Simulation summary

r²SCAN run on indium germanate (C2/m, monoclinic), under 12 GPa pressure (remark: without LO-TO splitting) finished: highest Γ-point phonon frequency = 1069 1/cm
r²SCAN run on Ga4 In1 Mg1 S8 (F-43m, cubic), uniaxial strain ε = -2% along [111] (remark: without LO-TO splitting) finished: highest Γ-point phonon frequency = 386 1/cm
r2SCAN+rVV10 run on In4 Se7 Sn1 (P-3m1, trigonal) (remark: without LO-TO splitting) finished: highest Γ-point phonon frequency = 203 1/cm
r2SCAN+D3(BJ)-ATM run on Ag1 Br2 K1 (P4/nmm, tetragonal) (remark: without LO-TO splitting) finished: highest Γ-point phonon frequency = 175 1/cm
EAM (force field) run on Ta2W4Ti (R-3m) (remark: without LO-TO splitting) finished: highest Γ-point phonon frequency = 263 1/cm
PBEsol run on V2MoRu (P4/mmm) (remark: without LO-TO splitting) finished: highest Γ-point phonon frequency = 301 1/cm
r²SCAN run on Ag2 Ge1 Mg1 S4 (I-4, tetragonal) (remark: without LO-TO splitting) finished: highest Γ-point phonon frequency = 375 1/cm
r²SCAN run on Cd1 Mg1 S4 Zn2 (Cm, monoclinic), biaxially strained by +2.4% in the (001) plane, cell otherwise fixed (remark: without LO-TO splitting) finished: highest Γ-point phonon frequency = 326 1/cm
r²SCAN run on Gd3CoSn (Pm-3m) (remark: without LO-TO splitting) finished: highest Γ-point phonon frequency = 168 1/cm
EAM (force field) run on Fe7Ni (R-3m) (remark: without LO-TO splitting) finished: highest Γ-point phonon frequency = 277 1/cm
PBEsol run on Ag2CdVTe4 (I-42m), -1% uniaxial strain along [001] (remark: without LO-TO splitting) finished: highest Γ-point phonon frequency = 274 1/cm
EAM (force field) run on Pd4Au (Immm), +0.5% biaxial strain in the (010) plane (remark: without LO-TO splitting) finished: highest Γ-point phonon frequency = 193 1/cm